DFT results

compound  symmetry  case  functional  remark  orbital magnetoresistance with the field perpendicular to the current (three-axis average, field × mean free path = 100 T nm) [%]  orbital magnetoresistance with the field perpendicular to the current (three-axis average, field × mean free path = 1000 T nm) [%]  orbital magnetoresistance with field parallel to current (average of three axes, B times mean free path = 100 T nm) [%]  orbital magnetoresistance with field parallel to current (average of three axes, B times mean free path = 1000 T nm) [%]
hexagonal Ga4Nb5  P63/mcm  r2SCAN-relaxed structure  r2SCAN + Boltzmann transport with a constant mean free path  not checked against measurements  4.8  86  2.4  27